Calculated properties

orthorhombic Ca1 P2 Ru2 in Fmmm was studied in DFT (LDA), where its volume equals 15.4 Å³ per atom.

Within DFT-r2SCAN, RbKMg2As2 in P4mm is found to have a density of 3.216 g/cm³, a mean distance to the nearest neighbour of 2.980 Å, a lattice constant a of 4.573 Å, a lattice constant c of 7.974 Å and a mean distance from the As site to its 4 nearest neighbours of 2.715 Å.

monoclinic ordered Cs0.2Na0.8H in C2/m was studied in DFT (LDA), where its volume equals 16.1 Å³ per atom.

Within r2SCAN+SOC, monoclinic ordered SrZn1.5Cd0.5GeSi in C2 is found to have an energy of formation of -0.35 eV per atom.